First-principles data

[DFT-PBEsol] low-cristobalite SiO₂(101) (single-silanol coverage: 4.9 nm⁻²), band of the O-H stretch of OH bonded to Si (one mode per cell) at the reacting site before the step O-SiMe3* + SiCl4 → O-SiCl3* + SiMe3Cl (earlier: SiMe3(NMe2) binds at O-H and loses NMe2 as HNMe2), 1.6 nm² per periodic cell (remark: not checked against measurements): infrared intensity (per cell, field normal to the surface) = 32 km/mol